First-principles data

Ta$_{3}$Si [P4$_{2}$/n, No. 86], (001) facet, Ta termination above Ta and TaSi by DFT-r2SCAN → surface energy 2.97 J/m²
weberite-type NbPr$_{3}$O$_{7}$, (101) facet, a half layer of O termination above O and O by DFT-r2SCAN → surface energy 0.90 J/m²
SnPtCa [Pnma, No. 62], (100) facet, Ca termination above Sn by DFT-r2SCAN → surface energy 0.99 J/m²
ZnSr$_{2}$AsN [P2$_{1}$/m, No. 11], (001) facet, Sr termination above As by DFT-r2SCAN → surface energy 0.67 J/m²
ruthenium monosilicide [Immm, No. 71], (011) facet, Si termination above Ru by DFT-r2SCAN → surface energy 1.81 J/m²
Mn5Ge3 [P63/mcm], (10-10) surface, ending in Ge over Mn by DFT-r2SCAN → surface energy 1.31 J/m²
MgY$_{2}$Si$_{2}$ [P4/mbm, No. 127], (100) facet, a half layer of Mg termination above Si by DFT-r2SCAN → surface energy 1.42 J/m²
Ca$_{2}$Sr$_{2}$As$_{2}$O [I4/mmm, No. 139], (116) facet, a half layer of Sr$_{2}$O termination above As by r2SCAN+rVV10 → surface energy 1.10 J/m²
Cu3Au-type Pt$_{3}$Ti, (110) facet, a half layer of Pt termination above TiPt by DFT-r2SCAN → surface energy 2.35 J/m²
chalcopyrite BeSnAs2 [I-42d], (110) surface, ending in As over BeSn by DFT-r2SCAN → surface energy 0.83 J/m²
ZnTmCsTe$_{3}$ [Cmcm, No. 63], (010) facet, Cs termination above 2 Te by r2SCAN+rVV10 → surface energy 0.32 J/m²
Ir$_{2}$Sr$_{3}$C [C2/c, No. 15], (131) facet, Sr (out of Ir2Sr3C) termination above Sr2Ir2C (out of Ir2Sr3C) and Ir2Sr3C by DFT-r2SCAN → surface energy 0.76 J/m²
Ba3LaRu2O9 [P63/mmc], (0001) surface, ending in half a plane of La over 3 O by DFT-r2SCAN → surface energy 1.11 J/m²
TaSe$_{4}$ [P4/mcc, No. 124], (100) facet, Se termination above Se and Ta by DFT-r2SCAN → surface energy 0.05 J/m²
AlPt$_{5}$P [P4/mmm, No. 123], (001) facet, a half layer of P termination above 2 Pt by DFT-r2SCAN → surface energy 1.39 J/m²
AlZn$_{2}$AgSe$_{4}$ [I-42m, No. 121], (001) facet, a half layer of Zn termination above 2 Se by DFT-r2SCAN → surface energy 0.46 J/m²